Simulation summary

amorphous InGaZnO4 with a low mass density of 4.75 g cm⁻³, O atom (neighbours In at 2.06 Å (which has 3 O), Ga at 2.12 Å (5 O), In at 2.15 Å (6 O), In at 2.34 Å (5 O); 3.04 Å from the defect) at an O vacancy (charge +1; the missing O was bonded to 1 In, 1 Ga and 1 Zn; nearest metals In at 1.8 Å, Zn at 2.0 Å, Ga at 2.8 Å, In at 3.6 Å and Zn at 4.0 Å) by LAK on r2SCAN geometries (remark: a learned potential made the glass; this form is never the stable one in HSE06) → s-like net spin within the atom's PAW radius 0.004 electrons, p-projected spin density integrated over the atomic PAW sphere 0.069 electrons
interstitial S at an asymmetric Σ75 (3 -4 0)/(2 -11 10) GB in fcc Cu, 52.2°, site ranked 9 of 62 from the most stable by a learned potential, 1.04 solute atoms per nm² by r2SCAN + Landauer transport (remark: this method missed its lab check on pure metals' clean boundaries; the solute changed the boundary's structure) → excess specific resistance relative to the clean boundary 0.147 fΩ m², area-normalized resistance 0.343 fΩ m², ⟨R⟩, average electron reflection probability 28.6 %, area-normalised Landauer conductance, G/A 0.8337 ×10¹⁵ S/m²
gas-phase dissociative ionization e⁻ + AlH2(NEtMe2) → AlH2⁺ + NEtMe2 + 2 e⁻ by ωB97M-V//ωB97X-D3(BJ) (remark: not checked against measurements) → thermochemical reaction threshold ΔE(0 K) 8.09 eV
surface-hydroxylated m-ZrO2(-111) (4.5 OH_br/nm²), N atom (in C6H4N3; bonded to N and C, and to Zr of the surface) of reacted benzotriazole (split into C6H4N3 (on Zr) and H (on O)), coverage 0.75 per nm² by PBEsol ΔSCF on r2SCAN+rVV10 geometries (remark: its lab check passed, but had no case like this; other products may be lower) → N 1s XPS binding energy referred to the vacuum level of the surface before adsorption and calibrated to a single measured peak 404.23 eV
diamond cubic Si in Fd-3m, no. 227, substitutional Mn dopant (MnSi), charge -1, spin 2, about Cs symmetry, nucleus: Si with 3 Si at 2.33 Å and 1 Mn at 2.43 Å, 2.43 Å from the atom with the most spin by hybrid DFT (HSE06) (remark: may be spin-contaminated) → integrated spin magnetization in the atom's Voronoi volume 0.009 electrons, spin-up minus spin-down s occupation in the atom's PAW sphere -0.008 electrons, p-projected spin magnetization within the atom's PAW sphere -0.018 electrons, integrated d spin density inside the atomic PAW sphere 0.006 electrons
amorphous In-Ga-Zn oxide (In:Ga:Zn = 1:3:6), O atom (bonded to 4 Zn; 2.99 Å from the defect) at interstitial H (charge -1; as H on metal; nearest metals Zn at 1.7 Å, Zn at 1.7 Å, Ga at 2.6 Å, Zn at 2.7 Å and Ga at 3.0 Å) by LAK on r2SCAN geometries (remark: such values missed their lab check; a learned potential made the glass; usually not the lowest form at this charge; the sign means little, as η is near 1) → C_Q (e²qQ/h) of ¹⁷O 2.43 MHz
gas-phase reaction Sc2Br6 → 2 ScBr3 by PBE0-D3(BJ) (remark: not checked against measurements) → ΔH_298 of dissociation 191.2 kJ mol⁻¹, Δ_rS(298 K, 1 bar) 179 J/(mol K)
reaction Co(tmeda)* → Co(CH3N(CH3)CH2CHN(CH3)CH3)* + H* on Si-terminated CoSi2(111), tmeda: tetramethylethylenediamine by RPBE//rev-vdW-DF2 (remark: this method puts whole depositions too far uphill) → reaction energy at infinite separation of the adsorbed species -0.02 eV